Crystal; Case; Theory; Remark; Result
bare Ru(0001) slab; "(cyclopentadienyl)tris(dimethylamido)hafnium adsorbed on a full inhibitor layer of diethyl sulfide (bound by Et2S → C2H5S* + C2H5*; 2.5 per nm²), 1.57 nm² cell, gas at 10 Pa"; transition-state theory on r²SCAN+rVV10; "not checked against measurements; with estimated vibrations"; log10 of the equilibrium fractional coverage by the intact molecule, ignoring reactions (250 °C) -7.5
amorphous SiO2 with 4.1 OH per nm², carrying the product of Mo(CO)6 → Mo(CO)5* + CO; H2 adsorbed, 1.45 nm² cell, gas at 10 Pa; transition-state theory on rev-vdW-DF2//r²SCAN+rVV10; "not checked against measurements; one patch of a glass that a learned potential made; the slab has a lower form"; log10 of the equilibrium fractional coverage by the intact molecule, ignoring reactions (250 °C) -5.8
bare W(110); "(cyclopentadienyl)tris(dimethylamido)hafnium adsorbed on a full inhibitor layer of iodoethane (bound by EtI → C2H4* + I* + ½ H2; 2.7 per nm²), 1.48 nm² cell, gas at 10 Pa"; transition-state theory on r²SCAN+rVV10; "not checked against measurements; with estimated vibrations"; log10 of the equilibrium fractional coverage by the intact molecule, ignoring reactions (250 °C) -8.7
Si(100) (2×1) reconstructed surface with every dimer atom capped by one H; SiH2I2 adsorbed, 1.18 nm² cell, gas at 10 Pa; transition-state theory on rev-vdW-DF2//r²SCAN+rVV10; not checked against measurements; log10 of the equilibrium fractional coverage by the intact molecule, ignoring reactions (250 °C) -10.2
amorphous HfO2 with 6.7 OH per 100 Å² of surface; "tetrakis(tert-butoxo)hafnium adsorbed on a full inhibitor layer of aniline (bound by aniline + OH* → C6H6N* + H2O; 4.2 per nm²), 1.19 nm² cell, gas at 10 Pa"; transition-state theory on ωB97M-V//r²SCAN+rVV10; "not checked against measurements; crowded by its periodic images; one patch of a glass that a learned potential made; with estimated vibrations"; log10 of the equilibrium fractional coverage by the intact molecule, ignoring reactions (250 °C) -6.3
amorphous Si3N4, surface groups: 4.3 NH2/nm² + 4.3 NH/nm²; "HfCl4 adsorbed on a full inhibitor layer of butyltrihydroxysilane (bound by Si(nBu)(OH)3 + NH2* → SiC4H11O3* + NH3; 3.4 per nm²), 1.16 nm² cell, gas at 10 Pa"; transition-state theory on HSE06-D3(BJ)//r²SCAN+rVV10; "not checked against measurements; it binds more strongly between the inhibitors; one patch of a glass that a learned potential made; rates may be too high at low temperature; the slab has a lower form; with estimated vibrations"; log10 of the equilibrium fractional coverage by the intact molecule, ignoring reactions (250 °C) -4.6
bare Cu(111); "RuO4 adsorbed on a full inhibitor layer of iodoethane (bound by EtI → C2H5* + I*; 2.7 per nm²), 1.48 nm² cell, gas at 10 Pa"; transition-state theory on rev-vdW-DF2//r²SCAN+rVV10; "not checked against measurements; with estimated vibrations"; log10 of the equilibrium fractional coverage by the intact molecule, ignoring reactions (250 °C) 0.0
amorphous Al2O3 with 7.2 OH per 100 Å² of surface; "MoO2Cl2 adsorbed on a full inhibitor layer of benzotriazole (bound by benzotriazole + OH* → C6H4N3* + H2O; 3.6 per nm²), 1.11 nm² cell, gas at 10 Pa"; transition-state theory on ωB97M-V//r²SCAN+rVV10; "not checked against measurements; one patch of a glass that a learned potential made; the slab has a lower form; with estimated vibrations"; log10 of the equilibrium fractional coverage by the intact molecule, ignoring reactions (400 °C) -9.3
bare Mo(110) slab; "MoCl5 adsorbed on a full inhibitor layer of acetone (bound by acetone → C3H5O* + ½ H2; 4.6 per nm²), less one molecule per cell,, 1.54 nm² cell, gas at 10 Pa"; transition-state theory on rev-vdW-DF2//r²SCAN+rVV10; "not checked against measurements; the inhibitors move aside, over an unknown barrier; with estimated vibrations"; log10 of the equilibrium fractional coverage by the intact molecule, ignoring reactions (400 °C) 0.0
4H-SiC(0001) with 1 ML of H (one atop each surface Si); butanethiol adsorbed, 0.98 nm² cell, gas at 10 Pa; transition-state theory on optB88-vdW//r²SCAN+rVV10; "not checked against measurements; on the hexagonally stacked one of this polytype's two terraces"; log10 of the equilibrium fractional coverage by the intact molecule, ignoring reactions (250 °C) -8.2
TiN(111) terminated by a full O overlayer where the next N plane would sit, with one H per three O; MoCl5 adsorbed, 0.93 nm² cell, gas at 10 Pa; transition-state theory on optB88-vdW//r²SCAN+rVV10; "not checked against measurements; includes a rearrangement of the surface"; log10 of the equilibrium fractional coverage by the intact molecule, ignoring reactions (250 °C) 0.0
hydroxylated m-ZrO2(-111) with 4.5 bridging OH/nm²; "bis(ethylcyclopentadienyl)ruthenium adsorbed on a full inhibitor layer of ethanol (bound by EtOH + OH* → C2H5O* + H2O; 4.5 per nm²), 1.33 nm² cell, gas at 10 Pa"; transition-state theory on rev-vdW-DF2//r²SCAN+rVV10; "not checked against measurements; with estimated vibrations"; log10 of the equilibrium fractional coverage by the intact molecule, ignoring reactions (250 °C) -9.4
AlN(0001) with three NH2 and one NH3 per four surface Al atoms; bis(ethylcyclopentadienyl)ruthenium adsorbed, 1.00 nm² cell, gas at 10 Pa; transition-state theory on optB88-vdW//r²SCAN+rVV10; "not checked against measurements; crowded by its periodic images; the polar slab has an unscreened field"; log10 of the equilibrium fractional coverage by the intact molecule, ignoring reactions (250 °C) -4.5
bare Co(0001); "HfCl4 adsorbed on a full inhibitor layer of bis(dimethylamino)dimethylsilane (bound by SiMe2(NMe2)2 → SiC6H17N2* + ½ H2; 0.7 per nm²), 1.47 nm² cell, gas at 10 Pa"; transition-state theory on rev-vdW-DF2//r²SCAN+rVV10; "not checked against measurements; with estimated vibrations"; log10 of the equilibrium fractional coverage by the intact molecule, ignoring reactions (250 °C) 0.0
amorphous WO3 with an OH density of 4.1 nm⁻², as a model of native W oxide; pyridine adsorbed, 1.46 nm² cell, gas at 10 Pa; transition-state theory on HSE06-D3(BJ)//r²SCAN+rVV10; "not checked against measurements; one patch of a glass that a learned potential made"; log10 of the equilibrium fractional coverage by the intact molecule, ignoring reactions (250 °C) -2.5
a-MoO3 with 4.1 OH/nm² (Mo native oxide model); MoOCl4 adsorbed, 1.46 nm² cell, gas at 10 Pa; transition-state theory on HSE06-D3(BJ)//r²SCAN+rVV10; "not checked against measurements; one patch of a glass that a learned potential made"; log10 of the equilibrium fractional coverage by the intact molecule, ignoring reactions (250 °C) -4.5